| crystal | space group | method | theoretical lowest direct bandgap [eV] | theoretical Eg (with SOC) [eV] |
|---|---|---|---|---|
| CsLiIn2Cl8 | R-3 | HSE06 | 5.00 | 4.96 |